Simulation summary

According to r2SCAN, a sheet of In3GaTe4 (-1.5% uniaxial strain along a shortest lattice vector) has a transverse strain in the plane of 0.369 %. According to HSE06, Mg3Zn3S4Se2 in P3m1, no. 156 (uniaxially strained by +1% along [1-100]) has a mean transverse strain of -0.309 %. According to HSE06, Ti2N2S in Cmc21 (+2% uniaxial strain along [001], other dimensions held) has a calculated band gap of 2.15 eV. At the LDA level, TiCoCuNi in F-43m, no. 216 shows a volume of 11.3 Å³/atom. At the PBEsol level, ScInN2 in P3m1 (-2.4% uniaxial strain along [0001]) shows a mean electron effective mass of 0.18 m_e. At the r2SCAN+rVV10 level, Cr6GaP in Pm-3 shows a density of states within about 0.2 eV of the Fermi level of 0.616 states/eV per atom. At the PET-MAD-S 1.6+D3(BJ) (machine-learned potential) level, C4H8N10S8 in P-1, no. 2 (remark: without LO-TO splitting) shows a highest zone-center phonon frequency of 3344 cm-1. According to r2SCAN+D3(BJ), C6H3Cl2NO2 in P2_1/m, no. 11 has a mean electron effective mass of 2.46 m_e.